Calculations on a neutral Y monovacancy in MgYAu2 [P4/mmm] (pure-element reservoirs, 32-atom supercell) with LAK (remark: doubtful: it includes the strain energy of another functional's geometry) yield a ΔEf of 1.2 eV.

With DFT-HSE06, we obtain for CdVO3 [Pnma] a max. atomic spin moment ms of 0.784 μ_B.

Calculations on SrFeRuO6 [P312] with PBEsol+U+SOC yield a magnetization M of 0.4 μB/atom.

With DFT-r2SCAN, we obtain for SnHgMg2S3Te [Imm2] a density of states N(E) averaged over approximately EF ± 0.4 eV of 0.136 states/eV per atom.

With r2SCAN+SOC, we obtain for IrRh2Pt [P4/mmm] a mean atomic volume of 14 Å^3/atom.

With DFT (LDA), we obtain for a neutral As monovacancy in LiMnAs [P4/nmm] (cell size N_atoms = 24) (remark: doubtful: a missing or small moment may come from starting with too little spin, or none) a cell spin magnetic moment of 0.000 μ_B.

Calculations on Li2AgPSe4 [I-42m] with M06-SX yield a lowest photon energy hν with α ≥ 10 μm⁻¹ of 3.219 eV, a R at 589 nm of 18.32 %, a RI at 589 nm of 2.496, an absorption index k at 589 nm of 0.000, a RI at 193 nm of 1.795 and an absorption index k at 193 nm of 1.414.

Calculations on B on the C site (4-fold site) in GeSi3C3Sn [Amm2] (site fraction 1/12) with DFT-HSE06 yield a density of states N(E) averaged over approximately EF ± 0.4 eV of 0.051 states/eV per atom.

Calculations on BaCa3Zn2N2Sb2 [Pm] with WC yield an alloy formation enthalpy from the P21/m parent compounds Ca2ZnNSb and Ba2ZnNSb of 9.900 meV per atom.

Calculations on the (11-20) surface of MgCdZnSe3 [P3m1] (4.2 Å film) with DFT-r2SCAN yield a computed band gap of 2.9 eV.

With DFT (LDA), we obtain for diphosphorus trisulfide [Pmn21] a computed widest band gap in the vicinity of the Fermi level of 2.341 eV and a computed occupied-unoccupied gap of 2.341 eV.

Calculations on Pb substituting for Ag in AgNiTe2 [R-3m] (1 in 7) with DFT-r2SCAN (remark: doubtful) yield a substitution energy of 0.0 eV.

With DFT-HSE06, we obtain for the (110) surface of Mn2FeGa [F-43m] (6.0 Å film) a magnetization M of 2.6 μB/atom.

With DFT-PBEsol, we obtain for Cr3Si-type Nb3Rh a ν (Hill average) of 0.315, a polycrystalline longitudinal elastic wave velocity vl of 6.008 km s⁻¹, an aggregate shear-wave velocity VS of 3.121 km s⁻¹ and a θD from the mean sound velocity of 407.4 K.

With DFT-r2SCAN, we obtain for a neutral Sb monovacancy (site 2 of 2) in La8Sb5Te [I-4] (cell size N_atoms = 28) a density of states N(E) averaged over approximately EF ± 0.4 eV of 0.992 states/eV per atom.

With DFT-r2SCAN, we obtain for the (11-20) face of Hf2CSe MAX phase (d_slab = 6.8 Å) a computed band gap of 0.0 eV.

With r2SCAN+rVV10, we obtain for the (010) face of MnVSb2O8 [Cmmm] (d_slab = 9.8 Å) (remark: doubtful: it includes the strain energy of another functional's geometry) a surface energy of 0.9 J m⁻².

With rev-vdW-DF2, we obtain for YRu2CP [C2/c] a density of states N(E) averaged over approximately EF ± 0.4 eV of 0.363 states/eV per atom.

Calculations on the (010) face of TiNbMoCo [Imm2] (d_slab = 8.5 Å) with DFT-PBEsol yield a surface energy of 2.4 J m⁻².

With rVV10, we obtain for N on the S site (site 1 of 4) in Bi5SbS4Te5 [P3m1] (site fraction 1/12) (remark: doubtful) a substitution energy of 2.9 eV.

Calculations on a (10-11)-oriented slab of Ti3In2 (~8 Å thick ({411} of the parent cubic lattice), outermost In replaced by Cd) with PBEsol+SOC yield a computed band gap of 0.0 eV.

With DFT-PBEsol, we obtain for the (100) face of LaPtAlSi2 [I4mm] (d_slab = 10.9 Å) a density of states N(E) averaged over approximately EF ± 0.2 eV of 0.394 states/eV per atom.

Calculations on RuIrCuAl [P4mm] with DFT-r2SCAN yield a formation enthalpy of -0.2 eV per atom.

With r2SCAN+rVV10, we obtain for Hf on the Mo site in TaWMo2Se8 [P-6m2] (site fraction 1/6) a substitution energy of -0.9 eV.